At the r2SCAN+rVV10 level, the ligand transfer F* + GaCl3 → Cl* + GaFCl2, which hands Cl to a top Al atom (originally bonded to 2 O and 2 F) on fluorinated alpha-Al2O3(0001), 10.2 F/nm² (simulation cell with a 1.37 nm² cross-section parallel to the surface) (remark: the starting site has a lower form) shows a chlorine-aluminum distance in the transition-state geometry, for the bond that forms of 2.16 Å, a gallium-fluorine distance in the transition-state geometry, for the bond that forms of 1.88 Å, an interatomic Ga-Cl distance in the activated complex (bond cleaved by the reaction) of 2.79 Å, an interatomic F-Al distance in the activated complex (bond cleaved by the reaction) of 1.86 Å and a lower bound on the imaginary frequency of the transition state of 76 cm^-1.